Within DFT-PBEsol, Hf5CN4 [No. 166] ((0001) in-plane biaxial strain of +1%) is found to have a density of states within about 0.2 eV of the Fermi level of 0.294 states/eV per atom, an energy relative to the unstrained cell of 3.534 meV/atom and a mean in-plane stress, positive in tension of 5.064 GPa.